Calculated properties

Q: What does DFT (r2SCAN) give for Ta8Pt(001) in Fmmm, orthorhombic (6.8-Å-thick slab)?
A: The mean nearest-neighbor separation is 2.763 angstrom, the slab thickness between the outermost nuclei is 4.510 angstrom and the min. internuclear distance is 2.756 angstrom.

Task: estimate the DFT (r2SCAN) result for HfCo2Al5(100) in I4/mmm, tetragonal (3.9-Å-thick slab).
Answer: mean nearest-neighbor separation 2.439 angstrom, slab thickness between the outermost nuclei 2.105 angstrom and min. internuclear distance 2.336 angstrom